According to MACE-MPA-0 (machine-learned potential), CrTaC2 (space group R-3m) has a lowest optical phonon at the zone centre (negative if imaginary) of 54.43 cm⁻¹.
According to MACE-MPA-0+D3(BJ) (machine-learned potential), a neutral indium vacancy (site 1 of 3) in indium aluminum nitride InAlN2 (space group P3m1, no. 156) (36-atom supercell, elemental reference states) has a formation energy of 5.5 eV.